crystal, system, method, remark, result
"dried amorphous SiO2, with strained, exposed Si and 1.4 free OH per nm²", "C atom (bonded to 2 H, N and C; one of 4 alike) of intact adsorbed SiH2(NEt2)2, coverage 0.69 per nm²", HSE06 ΔSCF on r2SCAN+rVV10 geometries, "its lab check passed, but had no case like this; one small patch, and a learned potential made the glass; the surface is metastable, as it has a lower form; at best metastable, as a reacted form is lower", binding energy E_b of the carbon 1s level with respect to the vacuum level of the surface without adsorbates (calibrated to one measured line) 292.13 eV
bare Ir(111) surface, "C atom (bonded to 3 C) of intact adsorbed (1,5-cyclooctadiene)(ethylcyclopentadienyl)iridium, adsorbate coverage of 0.63 per nm²", r2SCAN ΔSCF on r2SCAN+rVV10 geometries, "its lab check passed, but had no case like this; partly dissociated, with a bond stretched by over 18%; a charge-transfer final state, so the main line may lie higher", "C 1s BE (vs. E_F, one-point calibration to experiment) 283.30 eV"
"Si0.5Ge0.5(100)-(2×1), with one H on each dimer atom", "C atom (in C9H17N2Zr; bonded to H, 2 C and Zr; one of 5 alike) of the adsorbed product of the step Si-H* + ZrCp(NMe2)3 → Si-Zr(C5H5)(NMe2)2* + HNMe2, coverage 0.82 per nm²", HSE06 ΔSCF on r2SCAN+rVV10 geometries, "its lab check passed, but had no case like this; one random arrangement of the alloy; the product may have lower forms", binding energy E_b of the carbon 1s level with respect to the vacuum level of the surface without adsorbates (calibrated to one measured line) 289.74 eV
pristine (101) facet of anatase TiO2, "C atom (in C6H14N; bonded to H, N and 2 C; C-N 1.48 Å, C-C 1.53 Å) of the adsorbed product of the step SiH3* → SiH2* + H* (earlier: SiH3(NiPr2) dissociates at its bond to NiPr2), adsorbate coverage of 0.86 per nm²", PBEsol ΔSCF on r2SCAN+rVV10 geometries, "its lab check passed, but had no case like this; the product may have lower forms", binding energy E_b of the carbon 1s level with respect to the vacuum level of the surface without adsorbates (calibrated to one measured line) 290.44 eV
GaN(0001) with H2O adsorbed on a quarter of the first-layer Ga atoms and OH on all the others, "C atom (in C2H6In; bonded to 3 H and In; one of 2 alike) of the adsorbed product of the step O-H* + InMe3 → O-InMe2* + CH4, adsorbate coverage of 0.95 per nm²", PBEsol ΔSCF on r2SCAN+rVV10 geometries, "its lab check passed, but had no case like this; the slab has an unscreened polarization field; the surface is metastable, as it has a lower form; the slab's own field lowers the top's lines by roughly 0.2 eV against the substrate's; the product may have lower forms", binding energy E_b of the carbon 1s level with respect to the vacuum level of the surface without adsorbates (calibrated to one measured line) 288.66 eV
bare W(110) surface, "C atom (bonded to 2 H and C, and to 3 W of the surface) of intact adsorbed C2H4, adsorbate coverage of 0.88 per nm²", r2SCAN ΔSCF on r2SCAN+rVV10 geometries, "its lab check passed, but had no case like this", "C 1s BE (vs. E_F, one-point calibration to experiment) 284.54 eV"
clean surface of Al2O3 in the amorphous phase, "C atom (in C4H12NSi; bonded to 3 H and Si; one of 2 alike) of reacted SiMe3(NMe2) (split into C4H12NSi (on Al and O) and CH3 (on Al)), adsorbate coverage of 0.90 per nm²", r2SCAN ΔSCF on r2SCAN+rVV10 geometries, "its lab check passed, but had no case like this; one small patch, and a learned potential made the glass; other products may be lower", binding energy E_b of the carbon 1s level with respect to the vacuum level of the surface without adsorbates (calibrated to one measured line) 290.24 eV
bare 2×2 adatom–rest-atom reconstructed (111) face of Si, "C atom (bonded to 2 O and C, and to Si of the surface) of intact adsorbed acetic acid, adsorbate coverage of 0.65 per nm²", PBEsol ΔSCF on r2SCAN+rVV10 geometries, "the real surface's full reconstruction is left out; at best metastable, as a reacted form is lower; a bond of the surface opens", binding energy E_b of the carbon 1s level with respect to the vacuum level of the surface without adsorbates (calibrated to one measured line) 291.97 eV
"In2O3(111) (bixbyite, hydroxylated, bridging OH: 3.4 nm⁻²)", "C atom (in C12H33HfN4; bonded to 2 H, N and C; C-N 1.49 Å, C-C 1.52 Å; one of 2 alike) of reacted Hf(NEtMe)4 (turned into C12H33HfN4 (with H from the slab, on O)), adsorbate coverage of 0.56 per nm²", r2SCAN ΔSCF on r2SCAN+rVV10 geometries, "its lab check passed, but had no case like this; other products may be lower", binding energy E_b of the carbon 1s level with respect to the vacuum level of the surface without adsorbates (calibrated to one measured line) 290.39 eV
"monoclinic HfO2(001) after fluorination, with 7.6 F atoms/nm² in bridge sites", "C atom (bonded to 2 H, C and Zn) of intact adsorbed ZnEt2, adsorbate coverage of 0.95 per nm²", HSE06 ΔSCF on r2SCAN+rVV10 geometries, "its lab check passed, but had no case like this; one of several forms of this termination; the surface is metastable, as it has a lower form", binding energy E_b of the carbon 1s level with respect to the vacuum level of the surface without adsorbates (calibrated to one measured line) 289.07 eV
bare Mo(110) surface, "C atom (bonded to 3 H and C) of intact adsorbed HNEtMe, adsorbate coverage of 0.89 per nm²", PBEsol ΔSCF on r2SCAN+rVV10 geometries, "its lab check passed, but had no case like this", "C 1s BE (vs. E_F, one-point calibration to experiment) 284.91 eV"
bare Al(111) surface, "C atom (in C4H10AlO; bonded to 3 H and C; one of 2 alike) of the adsorbed product of the step AlMe2(OiPr) → AlMe(OiPr)* + Me*, adsorbate coverage of 0.91 per nm²", PBEsol ΔSCF on r2SCAN+rVV10 geometries, "its lab check passed, but had no case like this; the product may have lower forms; the hole is probably overscreened in this small cell", "C 1s BE (vs. E_F, one-point calibration to experiment) 285.46 eV"
clean (100) surface of germanium with p(2×2) ordering of buckled dimers, "C atom (in CH2; bonded to 2 H, and to 2 Ge of the surface) of reacted CH2 (inserted into a surface Ge-Ge bond), adsorbate coverage of 0.78 per nm²", HSE06 ΔSCF on r2SCAN+rVV10 geometries, other products may be lower, binding energy E_b of the carbon 1s level with respect to the vacuum level of the surface without adsorbates (calibrated to one measured line) 288.34 eV
non-passivated (11-20) surface of 4H-SiC, "C atom (bonded to O and 2 C, and to C of the surface; one of 2 alike) of intact adsorbed acetylacetone (enol), adsorbate coverage of 0.93 per nm²", PBEsol ΔSCF on r2SCAN+rVV10 geometries, "at best metastable, as a reacted form is lower", binding energy E_b of the carbon 1s level with respect to the vacuum level of the surface without adsorbates (calibrated to one measured line) 291.93 eV; ΔE_B(C 1s) relative to the substrate line 3.83 eV
bare Cu(111) surface, "C atom (bonded to 3 H and O; one of 4 alike) of intact adsorbed Ti(OMe)4, adsorbate coverage of 1.14 per nm²", RPBE ΔSCF on r2SCAN+rVV10 geometries, "its lab check passed, but had no case like this; the hole is probably overscreened in this small cell; a charge-transfer final state, so the main line may lie higher", "C 1s BE (vs. E_F, one-point calibration to experiment) 286.85 eV"
hydroxyl-covered hexagonal La2O3(0001) bearing 10.0 OH groups per square nanometer, "C atom (in C2H3O2; bonded to 3 H and C) of reacted acetic acid (split into C2H3O2 (on La) and H (on O)), adsorbate coverage of 0.83 per nm²", HSE06 ΔSCF on r2SCAN+rVV10 geometries, "its lab check passed, but had no case like this; one of several forms of this termination; the surface is metastable, as it has a lower form; other products may be lower; a little less sure, as it converged slowly", binding energy E_b of the carbon 1s level with respect to the vacuum level of the surface without adsorbates (calibrated to one measured line) 289.48 eV
clean (001) face of TiSi2 in the C54 structure, "C atom (in C3H9Si; bonded to 3 H and Si, and to Ti of the surface) of reacted SiMe3(OMe) (split into C3H9Si (on Si and Ti) and CH3O (on Ti)), adsorbate coverage of 0.64 per nm²", RPBE ΔSCF on r2SCAN+rVV10 geometries, "its lab check passed, but had no case like this; the thin slab distorts; the surface is metastable, as it has a lower form; other products may be lower", "C 1s BE (vs. E_F, one-point calibration to experiment) 284.47 eV"
clean GaAs(110), "C atom (in C6H14N; bonded to 3 H and C; one of 4 alike) of the adsorbed product of the step SiH3(NiPr2) → SiH3* + NiPr2*, adsorbate coverage of 0.74 per nm²", PBEsol ΔSCF on r2SCAN+rVV10 geometries, "its lab check passed, but had no case like this; the product may have lower forms", binding energy E_b of the carbon 1s level with respect to the vacuum level of the surface without adsorbates (calibrated to one measured line) 289.00 eV
bare β-Ga2O3(010), "C atom (bonded to 3 H and N; 2.6 Å above the adsorbate-free surface's top heavy atom; one of 5 alike) of intact adsorbed HfCp(NMe2)3, coverage 0.73 per nm²", r2SCAN ΔSCF on r2SCAN+rVV10 geometries, "its lab check passed, but had no case like this; the surface is metastable, as it has a lower form; partly dissociated, with a bond stretched by over 18%; a bond of the surface opens", binding energy E_b of the carbon 1s level with respect to the vacuum level of the surface without adsorbates (calibrated to one measured line) 291.36 eV
bare Pt(111) surface, "C atom (bonded to H and 2 C, and to Pt of the surface) of intact adsorbed hexafluoroacetylacetone (enol), adsorbate coverage of 0.94 per nm²", PBEsol ΔSCF on r2SCAN+rVV10 geometries, "its lab check passed, but had no case like this", "C 1s BE (vs. E_F, one-point calibration to experiment) 284.38 eV"
monoclinic HfO2(010) sandwiched between TiN(001) electrodes, added C atom (bonded to 1 Ti at 1.95 Å and 3 Hf at 2.07 to 2.19 Å; 2.1 Å into the monoclinic HfO2(010) from the electrode's outer plane) at interstitial C (2.1 Å into the monoclinic HfO2(010) from the electrode's outer plane) in a stack, r2SCAN ΔSCF, "atoms' shifts narrowly missed their lab check; one small model of the interface; the stack has a lower, rebuilt form; includes a wider rearrangement of the stack; atoms move off their sites; the oxide's binding energies are probably too high", Fermi-level-referenced C 1s binding energy (calibrated with one measured line) 281.04 eV
bare Co(0001) surface, "C atom (bonded to 2 O and C) of intact adsorbed tBuCOOH, adsorbate coverage of 1.19 per nm²", PBEsol ΔSCF on r2SCAN+rVV10 geometries, "its lab check passed, but had no case like this", "C 1s BE (vs. E_F, one-point calibration to experiment) 287.34 eV"
bare Ru(0001) surface, "C atom (bonded to O and Co; one of 2 alike) of intact adsorbed dicobalt hexacarbonyl tert-butylacetylene, adsorbate coverage of 0.63 per nm²", PBEsol ΔSCF on r2SCAN+rVV10 geometries, "its lab check passed, but had no case like this; partly dissociated, with a bond stretched by over 18%", "C 1s BE (vs. E_F, one-point calibration to experiment) 285.90 eV"
bare Ag(111) surface, "C atom (in C2H5Zn; bonded to 2 H, C and Zn) of the adsorbed product of the step ZnEt2 → ZnEt* + Et*, adsorbate coverage of 0.87 per nm²", PBEsol ΔSCF on r2SCAN+rVV10 geometries, "its lab check passed, but had no case like this; the product may have lower forms", "C 1s BE (vs. E_F, one-point calibration to experiment) 283.38 eV"
hydroxylated (-111) surface of monoclinic ZrO2 with 4.5 bridging OH groups per nm², "C atom (in C7H11NZr; bonded to H, 2 C and Zr; one of 5 alike) of the adsorbed product of the step O-H* + O-Zr(C5H5)(NMe2)2* → (O)2Zr(C5H5)(NMe2)* + HNMe2 (earlier: ZrCp(NMe2)3 binds at O-H and loses NMe2 as HNMe2), adsorbate coverage of 0.75 per nm²", HSE06 ΔSCF on r2SCAN+rVV10 geometries, "its lab check passed, but had no case like this; the product may have lower forms", binding energy E_b of the carbon 1s level with respect to the vacuum level of the surface without adsorbates (calibrated to one measured line) 289.12 eV
amorphous Ta2O5 with 4.7 OH per nm², "C atom (in C4H13N2OTi; bonded to 3 H and N; C-N 1.44 Å; one of 2 alike) of the adsorbed product of the step O-Ti(NMe2)3* + H2O → O-Ti(NMe2)2(OH)* + HNMe2 (earlier: Ti(NMe2)4 binds at O-H and loses NMe2 as HNMe2), coverage 0.79 per nm²", PBEsol ΔSCF on r2SCAN+rVV10 geometries, "its lab check passed, but had no case like this; one small patch, and a learned potential made the glass; the surface is metastable, as it has a lower form; the product may have lower forms", binding energy E_b of the carbon 1s level with respect to the vacuum level of the surface without adsorbates (calibrated to one measured line) 290.53 eV
"bare θ-TaN(0001), ending in Ta", "C atom (in C6MoO6; bonded to O and Mo; one of 2 alike) of reacted Mo(CO)6 (split into C5MoO5 (on Ta) and CO (on Ta)), adsorbate coverage of 1.12 per nm²", PBEsol ΔSCF on r2SCAN+rVV10 geometries, "its lab check passed, but had no case like this; the surface is metastable, as it has a lower form; other products may be lower", "C 1s BE (vs. E_F, one-point calibration to experiment) 285.68 eV"
fluorinated bixbyite Y2O3(111) surface (3.1 bridging F/nm²), "C atom (in C5H7O2; bonded to O and 2 C; one of 2 alike) of reacted acetylacetone (enol) (split into C5H7O2 (on Y) and H (on O)), adsorbate coverage of 0.52 per nm²", PBEsol ΔSCF on r2SCAN+rVV10 geometries, "its lab check passed, but had no case like this; other products may be lower; less sure, as electrons probably drifted into a level that the hole pulls down", binding energy E_b of the carbon 1s level with respect to the vacuum level of the surface without adsorbates (calibrated to one measured line) 291.77 eV
"amorphous Si2N2O surface bearing 1.7 NH2, 3.4 OH and 3.4 NH nm⁻²", "C atom (bonded to O and 2 C) of intact adsorbed hexafluoroacetylacetone (enol), adsorbate coverage of 0.85 per nm²", HSE06 ΔSCF on r2SCAN+rVV10 geometries, "its lab check passed, but had no case like this; one small patch, and a learned potential made the glass; the surface is metastable, as it has a lower form; at best metastable, as a reacted form is lower", binding energy E_b of the carbon 1s level with respect to the vacuum level of the surface without adsorbates (calibrated to one measured line) 292.23 eV